| Formula | Case | Functional | Remark | log10(r$_{net}$ / s⁻¹) per site at 150 °C, competing reactions neglected | log10(r$_{net}$ / s⁻¹) per site at 250 °C, competing reactions neglected | log10(r$_{net}$ / s⁻¹) per site at 350 °C, competing reactions neglected |
|---|---|---|---|---|---|---|
| bare Ru(0001) | reaction CCTBA → C12H9Co2O6* + H* (by C-H scission; CCTBA = dicobalt hexacarbonyl tert-butylacetylene) at a full inhibitor layer of aniline (bound by aniline → C6H6N* + ½ H2; 1.9 per nm²), 1.57 nm² cell, gas at 10 Pa | transition-state theory on rev-vdW-DF2//r2SCAN+rVV10 | not checked against measurements; from a constrained structure, not a true saddle; other bonds change too; the inhibitors move aside, over an unknown barrier; the top may be a constrained point on the way into the layer; with estimated vibrations | 2.5 | 1.0 | 0.0 |
| amorphous SiO$_2$ surface bearing 4.1 OH groups per nm² | reaction CoCp(CO)2 → Co(C5H5)(CO)* + CO (CoCp(CO)2 = dicarbonyl(cyclopentadienyl)cobalt) at a full inhibitor layer of (dimethylamino)trimethylsilane (bound by SiMe3(NMe2) + H* → SiC3H9* + C2H7N; 2.8 per nm²), less one molecule per cell,, 1.45 nm² cell, gas at 10 Pa | transition-state theory on ωB97M-V//r2SCAN+rVV10 | not checked against measurements; its electronic state is in doubt; no saddle was found; one patch of a glass that a learned potential made; the products lie above the transition state; the slab has a lower form; with estimated vibrations | -10.8 | -8.7 | -7.2 |